When the band of the O-H stretch of OH bonded to Hf (the highest in wavenumber of 3 such; one mode per cell) at the reacting site before the step Hf-O-H* + TiCl4 → Hf-O-TiCl3* + HCl (earlier: HfCl4 binds at O-H and loses Cl as HCl, then H2O replaces the grafted group's Cl with OH, releasing HCl (three times)) on α-cristobalite SiO2(101) with 4.9 single silanols per nm² (1.6 nm² cell) is calculated with GGA-PBEsol, the average bond length for the stretching mode is 0.964 Å.